Computed values

Calculations on D03 triiron aluminide (+1% biaxial strain in the (111) plane) with PBEsol+SOC yield a computed band gap of 0.00 eV. Measurements on unstrained Fe3Al (Fm-3m) find a band gap of 0 eV (metallic, no gap).
Calculations on In4AlP4Sb (Imm2) (at 2 GPa) with GFN1-xTB (tight binding) yield a volume of 25.7 Å³/atom.